First-principles data

According to MACE-MPA-0 (machine-learned potential), hexagonal YMn6Sn2Si2Ge2 in P6/mmm, no. 191 has a formation enthalpy of -0.27 eV atom⁻¹.